crystal & space group & system & theory & remark & result \\
\hline
Ir(211): BH₂OC(CF₃)(CHC(CF₃)(O))* -> BHOC(CF₃)(CHC(CF₃)(O))* + H* & - & - & optB88-vdW//rev-vdW-DF2 & the same calculation in rev-vdW-DF2 missed its lab check; the barrier may be far too high, as the path may not begin at the reactant's lowest pose & transition-state level on the energy profile, with the gas-phase reactant as zero -2.30 eV \\
Mg2Ir5GaB2 & P4/mbm & r2SCAN structure & LAK + Boltzmann transport with a constant mean free path & the same calculation in r2SCAN missed its lab check & ordinary RH at 295 K (H ∥ a, low-field limit, negative if electron-like) 3.76 ×10⁻¹⁰ m³/C; low-field ordinary Hall coefficient RH at 295 K for B ∥ c 1.56 ×10⁻¹⁰ m³/C; direction-averaged ordinary low-field Hall coefficient RH at 295 K (negative for electrons) 3.03 ×10⁻¹⁰ m³/C \\
In-Ga-Zn oxide (amorphous, 1:2:1 metal atomic ratio) & - & interstitial H (charge 0; as unbonded H; nearest metals Zn at 2.3 Å, Ga at 2.5 Å, Zn at 2.7 Å, Ga at 2.7 Å and In at 2.7 Å) & HSE06 on r²SCAN geometries & not checked against measurements; a learned potential made the glass; this form is never the stable one in HSE06 & root-mean-square width of the entire electron spin resonance spectrum arising from indium, gallium and hydrogen hyperfine interactions 27.2 mT; root-mean-square width of the entire electron spin resonance spectrum arising from indium, gallium and hydrogen hyperfine interactions (neglecting the nucleus that broadens it most) 15.2 mT; spin PR (fraction of the ~170-atom supercell) 0.018 \\
α-cristobalite SiO₂(101) with a single-silanol density of 4.9 nm⁻² & - & band of the wag of NH2 bonded to Hf (mixed with the Hf-N stretch of NH2 bonded to Hf; one mode per cell) at the reacting site after the step O-HfCl3* + NH3 → O-HfCl2(NH2)* + HCl (earlier: HfCl4 binds at O-H and loses Cl as HCl), lateral cell size 1.6 nm² & rev-vdW-DF2 & not checked against measurements; the product may have lower forms; less sure, as it couples to atoms that were held & infrared intensity I⊥ (per cell, field perpendicular to the surface plane) 23 km/mol \\
CH3CHCHC(CH3)O adsorbed on Al/Sc-terminated Al3Sc(111) & - & - & rev-vdW-DF2 & - & zero-point energy change on adsorption (ΔZPE) 0.01 eV; net Bader charge of the adsorbate -1.59 e; work function change upon adsorption at one adsorbate per 1.16 nm² -0.68 eV; highest harmonic vibrational frequency of the adsorbate 3056 cm-1 \\
[Ir(NH₃)₄(H₂O)₂]³⁺ dissolved in water & - & octahedrally coordinated, singlet spin state & ωB97M-V/SMD//B3LYP-D4 with 12 explicit outer waters & - & sum of IAO charges on the outer-shell water molecules 0.53 e \\
third transition state in the aqueous cleavage of the Si-Si bond of SiF-Si at a corner of a ten-atom cage cut from silicon and capped with H, as on a (111) face (a cluster model of silicon) by HF2⁻ & - & 3 further explicit waters, etchant at 1 mol/L, associative path; at this point: 2 H transfers & B3LYP-D4/C-PCM & - & Si–Si(leaving group) distance 3.868 Å; magnitude of the imaginary wavenumber 913 cm-1 \\
layered hexagonal (held flat) GaN with Y on 33.3% of the cation sites & - & clamped to the wurtzite phase's (0001) plane at +1% biaxial strain, one quasi-random Ga32Y16N48 cell & HSE06 on r²SCAN+rVV10 geometries & not checked against measurements & highest occupied level with respect to that of the wurtzite film, using the anions for alignment 0.51 eV; conduction band minimum relative to that of the wurtzite film, aligned at the anions 0.11 eV \\
Ga-P bond breaking by HBr(aq) in GaP modeled as a Ga(OH)₂(H₂O)-PH₂ cluster & - & microsolvated by 3 additional H2O, c(preassociated etchant) = 1 mol/L, entering ligand first adds to the metal center & PBE0-D3(BJ)/SMD//B3LYP-D4 & this method missed its lab check; the change with temperature is unreliable; the metal has fewer neighbors than in many solids, so may react far more easily than its film; the metal may hold too few waters; ωB97M-V's barriers on metals are below measured ones & log10 of the Eyring rate constant per bond (s⁻¹) at 80 °C and 1 M preassociated etchant 3.7 \\
interstitial F segregated to the (114)[1-10] STGB of C11b-structured MoSi₂ & - & 1 solute atom per 0.81 nm² & RPBE & not checked against measurements; the fracture surfaces are metastable & effect of solute on work of separation, per solute atom, Rice-Wang (positive = cohesion-enhancing, negative = embrittling), ground-state solute site on either fracture surface -3.67 eV \\
bare α-Al2O3(0001) & - & surface O atom (bonded to 2 Al, and to Si of the adsorbate; 0.1 Å above the adsorbate-free surface's top heavy atom; one of 3 alike) beside reacted SiBr4 (split into Br3Si (on Al and O) and Br (on Al)), coverage 0.73 per nm² & r²SCAN on r²SCAN+rVV10 geometries & other products may be lower & Bader effective charge of oxygen in the ground state -1.66 e; atoms-in-molecules (AIM) charge on O with the core vacancy present and its charge counted -0.97 e \\
RhAl & Pm-3m & free-standing 1.55 nm diameter [111] nanowire, 74 atoms per repeat, as Al37Rh37, 300 K, current along the wire & DFT (r2SCAN) & not checked against measurements; a slightly lower magnetic state may exist; the k-mesh may miscount a channel & ballistic conductance at E − EF = -0.2 eV 9.97 G₀; ballistic conductance at E − EF = -0.1 eV 9.31 G₀; ballistic conductance at E − EF = +0.1 eV 6.19 G₀; ballistic conductance at E − EF = +0.2 eV 5.47 G₀ \\
AlN (amorphous) & - & one He atom, saddle point at a single cell's diffusion bottleneck, in an Al5N5 ring, centered 1.12 Å from the closest atom of the guest-free glass, closest contact d(He–N) = 2.02 Å & r²SCAN+rVV10 & a learned potential made the glass; bonds of the glass change & net atomic charge on He (Bader) -0.08 e; largest single-atom displacement of the glass network 1.06 Å; glass strain energy 1.16 eV \\
amorphous WO₃ slab with a surface OH density of 4.1 per nm², modeling the native oxide on tungsten & - & reaction O-H* + Mo(NtBu)2(NMe2)2 → O-Mo(NtBu)2(NMe2)* + HNMe2 (Mo(NtBu)2(NMe2)2 = bis(tert-butylimido)bis(dimethylamido)molybdenum), surface cell area 1.46 nm², p = 10 Pa & transition-state theory on optB88-vdW//r²SCAN+rVV10 & r2SCAN+rVV10 missed its lab check on sticking probabilities; a structure isn't fully relaxed; an upper limit; no saddle was found; one patch of a glass that a learned potential made; other bonds change too; the product isn't quite the equation's & lg(r_net / s⁻¹) per site, competing pathways excluded, T = 150 °C 4.2; lg(r_net / s⁻¹) per site, competing pathways excluded, T = 250 °C 4.1; lg(r_net / s⁻¹) per site, competing pathways excluded, T = 350 °C 4.1; lg(r_net / s⁻¹) per site, competing pathways excluded, T = 450 °C 4.0 \\
O vacancy near an interface of the Hf₀.₅Zr₀.₅O₂/SiO₂/Si(001) stack & - & 0.1 Å into the amorphous Hf0.5Zr0.5O2 from interface 2, the first interface of SiO2 with Hf0.5Zr0.5O2, total charge 0, reaction: the O vacancy + H2 → 2 H on its cations & RPBE & one path at one site in one model; not checked against measurements & initial-state energy, EIS, with the lone neutral site and H₂ in the gas phase as the energy zero 1.47 eV; transition-state energy, ETS, with the bare neutral site and H₂ in the gas phase as the energy zero 1.61 eV; energy of the final state with respect to the neutral site plus free H₂ 0.10 eV \\
elementary step NH₂* + * → NH* + H* on TaSi₂(10-12) with Si termination & - & - & harmonic transition-state theory on RPBE//rev-vdW-DF2 & the surface itself rearranges & base-10 logarithm of the forward reaction rate constant in s⁻¹ at 200 °C -0.5; base-10 logarithm of the forward reaction rate constant in s⁻¹ at 300 °C 1.9; base-10 logarithm of the forward reaction rate constant in s⁻¹ at 400 °C 3.6; log10 of the reverse reaction rate per site in s⁻¹ at unit coverages and 300 °C 0.2 \\